First-principles data

## zinc blende gallium arsenide (F-43m), complex of an O-for-As substitution and a Ga vacancy, charge -2, C3v symmetry, atom: the defect's O, with 3 Ga as neighbours
DFT (r2SCAN) results
remark: the cell may be too small
on-site force constant (stiffest axis, with all other atoms held): 8.90 eV/Å²
on-site force constant (middle axis, with all other atoms held): 8.89 eV/Å²
on-site force constant (softest axis, with all other atoms held): 3.91 eV/Å²

## wurtzite aluminum nitride (P63mc), complex of a Be-for-Al substitution and a Si-for-Al substitution, charge +1, Cs symmetry, atom: the defect's Si, with 4 N as neighbours
DFT (r2SCAN) results
on-site force constant (stiffest axis, with all other atoms held): 31.3 eV/Å²
on-site force constant (middle axis, with all other atoms held): 31.0 eV/Å²
on-site force constant (softest axis, with all other atoms held): 30.3 eV/Å²